First-principles data

Compound & Symmetry & Case & Theory & Remark & Result \\
\hline
In2CrAlO6 & R3 & F replacing O (site 2 of 2), x_F = 8.33% & HISS & doubtful & theoretical width of the largest electronic gap close to E_F 2.438 eV \\
Ag2Al2Se3S & C2 & - & PET-OMat-S (machine-learned potential) & - & VRH shear modulus G 17.98 GPa; polycrystalline Young's modulus (Hill) 48.55 GPa; frequency of the highest optical mode at Γ in the computed cell 397.2 cm^-1; ΔH_mix relative to AgAlS2 (I-42d) and AgAlSe2 (I-42d) 2.877 meV per atom; Poisson's ratio (Voigt–Reuss–Hill average) 0.350; v_L (polycrystal) 4.111 km s⁻¹ \\
LaScC & Pmmn & neutral C vacancy, 36-atom cell & DFT (r2SCAN) & doubtful: the average over energy may be far from the value at the Fermi level itself, and can even change the other way & D(E) averaged from about 0.4 eV below to about 0.4 eV above E_F 0.856 states/eV per atom \\
MgCd3Se3Te & P3m1 & (11-20) surface, d_slab = 6.5 Å & hybrid DFT (HSE06) & - & theoretical band gap 2.62 eV \\
InGa2Sb3 & Cmc2_1 & (1 1 0) surface, d_slab = 8.6 Å & hybrid DFT (HSE06) & - & theoretical band gap 1.49 eV \\
BaGeAs2O8 & C2/m & neutral O vacancy (site 2 of 3), 36-atom supercell & evGW@r²SCAN & - & theoretical width of the largest electronic gap close to E_F 6.507 eV; theoretical occupied-unoccupied gap 6.507 eV \\
BaYNO & Pca21 & - & DFT-PBEsol & - & VRH shear modulus G 19.21 GPa; polycrystalline Young's modulus (Hill) 53.01 GPa; Poisson's ratio (Voigt–Reuss–Hill average) 0.380; v_L (polycrystal) 4.358 km s⁻¹; transverse acoustic velocity v_T in polycrystalline form 1.918 km s⁻¹ \\
Hf2TaMoSi2 & Pmc2_1 & - & MS-B86bl & - & D(E) averaged from about 0.4 eV below to about 0.4 eV above E_F 0.296 states/eV per atom \\